{"compound": "Mg1 Pd1 Sc1", "space_group": "Cmcm", "method": "DFT-r2SCAN", "D(EF) [per eV per atom]": 0.68}
{"compound": "Cr1 Rh8", "space_group": "I4/mmm", "method": "DFT-r2SCAN", "NN Rh–Rh separation [angstrom]": 2.64, "nearest-neighbour bond length d(Cr–Rh) [angstrom]": 2.66}
{"compound": "Cl1 Cs2 I5 Tc1", "space_group": "I4mm", "method": "r2SCAN+rVV10", "electron effective mass in the ab plane [mₑ]": 3.3, "me* along c [mₑ]": 2.3}
{"compound": "Zn2Cr3O8", "space_group": "P-1", "method": "r2SCAN+U", "effective mass of electrons [mₑ]": 3.70}